DFT results

- WSeTe, sheet, +2.25% uniaxial strain along a shortest lattice vector: Stillinger-Weber (force field) strain energy 5.333 meV per atom, 2D uniaxial stress σ (positive in tension) 2.215 N/m
- PdN₆H₁₂O₄ (space group No. 12), biaxially strained by +1.2% in the (001) plane: r2SCAN+rVV10 strain energy 0.041 meV per atom, mean biaxial stress (tension positive) 0.540 GPa
- WMoO6, sheet, +2.4% uniaxial strain along a shortest lattice vector, other dimensions held: HSE06@PBE (remark: doubtful) electron affinity χ 6.49 eV
- wurtzite GaAs (space group P63mc), on the lattice of AlAs: GFN1-xTB (tight binding) softest optical mode frequency at q = 0 (negative if unstable) 31.64 cm⁻¹
- ordered InP₀.₅As₀.₅ (space group No. 115), +6.75% [001]/[100] shear strain: r2SCAN strain energy 16.18 meV per atom, shearing stress 2.830 GPa
- ordered Cd₀.₅Zn₀.₅O (space group No. 156): PET-OMAD-S (machine-learned potential) softest optical mode frequency at q = 0 (negative if unstable) 64.08 cm⁻¹
- ordered AlSe₀.₅S₀.₅, two-dimensional (2D) nanosheet, in-plane ε_xx = ε_yy = -1%: MACE-MPA-0 (machine-learned potential) softest optical mode frequency at q = 0 (negative if unstable) 70.85 cm⁻¹
- Fe₂Co₂BC (space group No. 6): PBE DOS within ~0.2 eV of E_F 0.818 states/eV per atom, spin polarization near the Fermi level -54.29 %, largest on-site spin moment 1.764 μB